At the optB86b-vdW level, a bilayer of MoSiGeN4 (N-Ge-N-Mo-N-Si-N from the bottom) on MoSi2N4 in AbBcBbA CaAbAaC stacking (sites lettered from the bottom, anions in capitals, strained to a common lattice) (remark: not checked against measurements) shows an energy vs. the AbBcBbA BcCaCcB stacking of 4.73 meV per unit cell, a vdW gap d_vdW (atomic plane to atomic plane) of 2.948 angstrom, a potential step (top vacuum minus bottom vacuum) of 476.7 mV, a rigid-layer shear mode frequency of 16.2 cm⁻¹ and an interlayer breathing mode frequency in the rigid-layer approximation of 31.2 cm⁻¹.
At the r2SCAN+rVV10 + harmonic transition-state theory on rescaled rev-vdW-DF2 geometries and vibrations level, inward transport of N at the Si-terminated RhSi(011) surface (MnP structure type) (axes b < a < c, the most weakly bound atom of an adsorbed layer of 5.1 N atoms/nm² (4 per cell), with the others left on the surface, from its most stable site on the surface to that up to 2.15 Å deep) (remark: not checked against measurements; metastable, as a structure with another adatom moved lies lower; the saddle leads to a state with another adatom moved) shows a log₁₀ rate constant (s⁻¹) at 200 °C of -5.4, a log₁₀ rate constant (s⁻¹) at 300 °C of -2.2 and a log₁₀ rate constant (s⁻¹) at 400 °C of 0.1.
According to HSE06 on r2SCAN geometries, a Zn atom (bonded to 4 O; 2.94 Å from the defect) at an O vacancy (charge 0; the missing O was bonded to 1 In and 2 Ga; nearest metals Ga at 1.6 Å, In at 1.7 Å, Ga at 2.2 Å, Zn at 2.9 Å and In at 3.1 Å) in amorphous phase of In-Ga-Zn-O with 2:3:1 cation stoichiometry (remark: such values missed their lab check; a learned potential made the glass) has a C_Q(⁶⁷Zn) of 20.8 MHz.
At the RPBE level, Ta self-diffusion along the Σ5 (210)[001] symmetric tilt grain boundary in bcc Ta (remark: the same calculation in r2SCAN missed its lab check) shows a Ta vacancy migration energy along [001] of 1.42 eV, a Ta vacancy migration energy along [1-20] of 0.98 eV, an E_m(Ta_i) along [001], self-interstitial of 1.56 eV and an E_m(Ta_i) along [1-20], self-interstitial of 1.37 eV.
According to HSE06 on r2SCAN geometries, an O atom (neighbours Ga at 1.87 Å (which has 3 O), Zn at 1.92 Å (4 O), Zn at 2.02 Å (4 O), Zn at 2.17 Å (5 O); 3.15 Å from the defect) at an O vacancy holding one H (charge 0; as H on metal; the missing O was bonded to 2 Ga and 1 Zn; nearest metals Ga at 1.7 Å, Ga at 2.0 Å, Zn at 2.1 Å, Zn at 2.5 Å and Zn at 3.4 Å) in amorphous Ga-Zn oxide (Ga:Zn = 1:2) (remark: a learned potential made the glass; this form is never the stable one in HSE06) has a s-channel spin population in the atom's projector augmented-wave sphere of 0.005 electrons and a p-electron spin moment of the atom within its PAW sphere of 0.042 electrons.
At the r2SCAN with semicore states level, an O atom (bonded to 2 Ga and 1 Zn at 1.88 to 2.03 Å) in amorphous gallium zinc oxide with an atomic Ga:Zn ratio of 2:1 (melt-quench model no. 3, without defects) (remark: such values missed their lab check; a learned potential made the glass) shows a C_Q(¹⁷O) of 5.67 MHz.
According to RPBE//rev-vdW-DF2, decomposition of surface-bound cyclo[CH(SiH)CHCHCHCH] to surface cyclopentadienyl and surface SiH on Ti5Si3(0001) terminated by both Si and Ti (remark: not checked against measurements; the program warned about an electronic state) has an energy of reaction with all species adsorbed separately of -1.15 eV.
According to optB88-vdW on rev-vdW-DF2 geometries, an ordered monolayer of the thiol C6H5F9S (R-SH → RS* + ½ H2, R = 1H,1H,2H,2H-perfluorohexyl) on pristine (111) facet of Au (coverage 2.75 molecules nm⁻², 1 per surface cell) (remark: not checked against measurements; noisy by about 0.05 eV; without the herringbone reconstruction) has a substrate workfunction (WF) before SAM deposition of 5.49 eV.
According to LAK on r2SCAN geometries, a Ga atom (bonded to 4 O; 3.19 Å from the defect) at interstitial H (charge -1; as H on metal; nearest metals Zn at 1.7 Å, Ga at 1.8 Å, Zn at 3.1 Å, Zn at 3.2 Å and Ga at 3.2 Å) in amorphous Ga-Zn oxide (Ga:Zn = 1:1) (remark: such values missed their lab check; a learned potential made the glass; usually not the lowest form at this charge) has a ⁷¹Ga quadrupole coupling constant (C_Q) of 17.2 MHz.
According to harmonic transition-state theory on RPBE//rev-vdW-DF2, the dissociation of adsorbed HCOOH into adsorbed HCOO and H on Rh(211) with 1.7 preadsorbed Cp ligands per nm² (lateral cell area: 1.78 nm²) (remark: the search may have missed a lower arrangement of the layer; any barrier to entering the layer is left out) has a log10 of the reactive sticking coefficient at 300 °C, neglecting site blocking by the layer of -3.9.
According to HSE06, the S_O-Li_i associate in alpha-quartz silica (spin-polarized, total moment 1 μB at charge state 0 and 0 μB at charge state -1) (remark: one charge is never the lowest (negative U); the carrier changes its orbital on the way; such barriers missed their lab check, and real ones can be far lower) has a classical electron-capture energy barrier from the crossing of the configuration-coordinate curves, initial charge 0 of 0.06 eV, an electron capture barrier from Marcus theory (initial charge state 0) of 0.02 eV and a Marcus barrier for hole capture in charge state -1 of 1.47 eV.
At the HSE06 level, Hf on Al's site next to Hf on Al's site in θ-Al2O3 in C2/m (charge +1, spin 1/2, on the Al site with 6 O at a mean 1.93 Å and the Al site with 6 O at a mean 1.93 Å, about Cs symmetry, nucleus: Al with 4 O at 1.74 to 1.78 Å, 3.25 Å from the atom with the most spin, mean of 2 alike) (remark: the isotropic part lacks core polarization) shows a smallest-magnitude principal component of A(²⁷Al) of 8.48 MHz, an aluminum-27 A-tensor principal value ranked second by magnitude of 9.09 MHz and a principal ²⁷Al hyperfine coupling of largest magnitude of 10.3 MHz.
According to r2SCAN+rVV10, Zr_Mo with adjacent adsorbed H in monolayer 2H-MoSe2 without substrate (remark: the same atoms are lower as another defect; a lower bound, as the guest's own compounds aren't counted; not checked against measurements) has an E_form (neutral, Mo-rich, Zr ref. hcp Zr, H ref. H2 gas) of -0.37 eV and an E_form (neutral, Se-rich, Zr ref. hcp Zr, H ref. H2 gas) of -2.41 eV.
According to CCSD(T)//ωB97X-D3(BJ), the gas-phase dissociative electron attachment e⁻ + AlMe2(NEt2) → AlMe2 + NEt2⁻ (remark: not checked against measurements) has a thermochemical threshold at 0 K of 3.39 eV.
At the HSE06 level, N on O's site next to a vacancy of La in hexagonal La2O3 in P-3m1 (charge -3, spin 1/2, on the O site with 6 La at a mean 2.73 Å, about C1 symmetry, nucleus: La with 6 O at 2.37 to 2.78 Å and 1 N at 2.42 Å, 2.42 Å from the atom with the most spin) shows a spin density integrated over the atom's Voronoi cell of 0.058 electrons, a net s-electron spin within the atom's projector augmented-wave sphere of 0.006 electrons, an atomic p spin population ρ_p (PAW sphere) of 0.025 electrons, an atomic d spin population ρ_d (PAW sphere) of 0.018 electrons and a f-projected spin magnetization within the atom's PAW sphere of 0.011 electrons.
According to HSE06, an In dangling bond (backed by two P and one O) with Si in place of the In near the interface of HfO2 on In-terminated InP(001) (depth 1.0 Å in InP from interface 2, between its lower cation-terminated (001) face and HfO2) (remark: one site in one model; shallow levels aren't counted) has a stable charge state across the InP band gap of 2 e.